Simulation summary

r2SCAN run on Ti3In/Al2O3 gate stack (remark: a learned potential made the glass; this method failed a lab check: effective work function on HfO₂) finished: EWF = 3.81 eV